DFT results

crystal & space group & case & experiment & theory & calculated electronic band gap [eV] \\
\hline
Au2Al & Immm & on the lattice of Cd2Al & unstrained Au2Al (phase not stated): band gap 0 eV (metallic, no gap) & LDA & 0.0 \\
Pb$_{4}$GeS$_{2}$Se$_{3}$ & R$\bar{3}$m, rhombohedral & - & - & HSE & 0.7 \\
C$_{10}$H$_{6}$S$_{2}$ & P$\bar{1}$, triclinic & at 4 GPa & - & r²SCAN & 2.1 \\
Rb$_{2}$KAg$_{3}$Sb$_{2}$ & R$\bar{3}$m, rhombohedral & +2% biaxial strain in the (10-10) plane & - & GGA-PBEsol & 1.3 \\